Simulation summary

Crystal & Symmetry & Case & Method & Remark & Result \\
\hline
CSi7 & C2/m & (100)-oriented surface, slab thickness = 7.5 Å & vdW-DF-cx & - & density of states within about 0.2 eV of the Fermi level 0.336 states/eV per atom \\
Ti5Ru6Al & Immm & (001)-oriented surface, slab thickness = 12.9 Å & PBEsol & - & density of states within about 0.2 eV of the Fermi level 0.537 states/eV per atom \\
Zr6CuAs2 & P-62m & - & TM & - & density of states within about 0.2 eV of the Fermi level 0.904 states/eV per atom \\
La6SbTe3S2 & C2/m & (010)-oriented surface, slab thickness = 6.5 Å & PBEsol & - & density of states within about 0.2 eV of the Fermi level 0.527 states/eV per atom \\
CoNi3Cu3 & R3m & (11-20)-oriented surface, slab thickness = 3.7 Å & PBEsol & - & density of states within about 0.2 eV of the Fermi level 1.180 states/eV per atom; spin polarisation near the Fermi level -68.51 %; largest spin moment on one atom 1.917 μB \\
Au2SbTe & R-3m & (11-20)-oriented surface, slab thickness = 6.1 Å & HSE06 & - & density of states within about 0.2 eV of the Fermi level 0.373 states/eV per atom \\
LaScRhSi2 & I-4m2 & (100)-oriented surface, slab thickness = 4.2 Å & HISS & doubtful & density of states within about 0.2 eV of the Fermi level 0.497 states/eV per atom \\
Sc5ZrAu4 & P4/mmm & (101) surface, 9.8 Å film & r2SCAN & - & density of states within about 0.2 eV of the Fermi level 1.043 states/eV per atom \\